Simulation summary

DFT (r2SCAN) predicts that monoclinic AgBaS3Yb (C2/m, monoclinic) has a states at the Fermi level of 0.75 per eV per atom. DFT (r2SCAN) gives MgSc2Ta3N6 (C2/m) a states at the Fermi level of 0.26 per eV per atom. DFT (r2SCAN) gives Cu5AuGe2 (I4/mmm) a states at the Fermi level of 0.31 per eV per atom. DFT (r2SCAN) predicts that monoclinic Au4CuGe (C2/m, monoclinic) has a states at the Fermi level of 0.29 per eV per atom. DFT (r2SCAN) gives tetragonal Ca2Ga4Pt3Si (P-4m2, tetragonal) a states at the Fermi level of 0.38 per eV per atom. DFT (r2SCAN) gives orthorhombic Cu2LaSn (Pmmn, orthorhombic) a states at the Fermi level of 0.43 per eV per atom. r2SCAN+rVV10 predicts that FeIrSb6 (C2/m) has a states at the Fermi level of 0.028 per eV per atom. DFT (r2SCAN) gives orthorhombic AuLa4Pt3 (Pmm2, orthorhombic) a states at the Fermi level of 0.78 per eV per atom. DFT (r2SCAN) predicts that orthorhombic CoMg2Y (Cmcm, orthorhombic) has a states at the Fermi level of 0.42 per eV per atom. DFT (r2SCAN) predicts that tetragonal CuGe2PtY (I-4m2, tetragonal) has a states at the Fermi level of 0.33 per eV per atom. DFT (r2SCAN) predicts that Mo2Mn3Si (P63/mmc) has a states at the Fermi level of 0.75 per eV per atom. DFT (r2SCAN) predicts that BaAu12Al6 (R-3m) has a states at the Fermi level of 0.27 per eV per atom. r2SCAN+rVV10 gives Tc2Br8F (P-1) a states at the Fermi level of 0.44 per eV per atom. r2SCAN+rVV10 predicts that Li3Pb2NpSe6 (C2/m) has a states at the Fermi level of 0.30 per eV per atom. DFT (r2SCAN) gives tetragonal CoIr2Rh5 (I4/mmm, tetragonal) a states at the Fermi level of 1.01 per eV per atom. DFT (r2SCAN) gives orthorhombic Hf4N2Pt (Cmcm, orthorhombic) a states at the Fermi level of 0.43 per eV per atom.